optB88-vdW run on rock salt titanium(IV) carbide (Fm-3m) finished: mean density of states in a window of roughly ±0.2 eV centred on EF = 0.148 states/eV per atom
r²SCAN run on EuAgGa3 (I4mm) (remark: not the ground state) finished: mean density of states in a window of roughly ±0.2 eV centred on EF = 0.898 states/eV per atom, spin polarisation near the Fermi level = 64.38 %, largest local magnetic moment (spin contribution) = 6.475 Bohr magnetons
vdW-DF-cx run on Ru3Ni (P6_3/mmc), external pressure of 8 GPa finished: mean density of states in a window of roughly ±0.2 eV centred on EF = 1.205 states/eV per atom
mBEEF run on Ba2CdPb7 (P-4m2), cell parameters taken from Ba2CdIn7 finished: mean density of states in a window of roughly ±0.2 eV centred on EF = 0.373 states/eV per atom
AM05 run on Mg3RuPd2InGa2 (Amm2) finished: mean density of states in a window of roughly ±0.2 eV centred on EF = 0.356 states/eV per atom
MGGAC run on ZrAu5Ag2 (I4/mmm) finished: mean density of states in a window of roughly ±0.2 eV centred on EF = 0.341 states/eV per atom
LDA run on V2Rh2In (I4/mmm), cell parameters taken from Ta2Rh2In finished: mean density of states in a window of roughly ±0.2 eV centred on EF = 0.999 states/eV per atom
PBEsol run on CaMnPH (P63mc), on the lattice of CaZnPH finished: mean density of states in a window of roughly ±0.2 eV centred on EF = 0.566 states/eV per atom, spin polarisation near the Fermi level = -12.02 %, largest local magnetic moment (spin contribution) = 3.426 Bohr magnetons
r²SCAN run on Co2Zn2CdSn (Amm2), on the lattice of Co2Zn2SnGe finished: mean density of states in a window of roughly ±0.2 eV centred on EF = 0.467 states/eV per atom
LDA run on Ti3NbSi2 (Fmm2) (remark: doubtful: the average over energy may be far from the value at the Fermi level itself, and can even change the other way) finished: mean density of states in a window of roughly ±0.2 eV centred on EF = 0.568 states/eV per atom
HSE06 run on Sc3Cu4 (I4/mmm), -0.8% (001) biaxial strain finished: mean density of states in a window of roughly ±0.2 eV centred on EF = 0.389 states/eV per atom, spin polarisation near the Fermi level = 21.31 %, largest local magnetic moment (spin contribution) = 0.342 Bohr magnetons, E_strained − E_unstrained = 0.791 meV per atom, direction-averaged in-plane stress σip (positive for tension) = -1.034 GPa
MS1 run on Ta5Cr4Ni (P4/mmm) finished: mean density of states in a window of roughly ±0.2 eV centred on EF = 0.922 states/eV per atom
r²SCAN run on CrPd2PtNi4 (P4/mmm) (remark: not the ground state) finished: mean density of states in a window of roughly ±0.2 eV centred on EF = 1.431 states/eV per atom, spin polarisation near the Fermi level = -14.22 %, largest local magnetic moment (spin contribution) = 3.100 Bohr magnetons
mBEEF run on NbWGe (P4/nmm) finished: mean density of states in a window of roughly ±0.2 eV centred on EF = 0.627 states/eV per atom
vdW-DF-C09 run on TiPt2Si6 (P-3m1), cell parameters taken from TiNi2Si6 finished: mean density of states in a window of roughly ±0.2 eV centred on EF = 0.393 states/eV per atom
rev-vdW-DF2 run on Co2AgAl (P4/mmm), on the lattice of Co2CuAl finished: mean density of states in a window of roughly ±0.2 eV centred on EF = 1.009 states/eV per atom, ⟨vF⟩ = 2.336 10⁵ m/s, spin polarisation near the Fermi level = -64.32 %, largest local magnetic moment (spin contribution) = 0.889 Bohr magnetons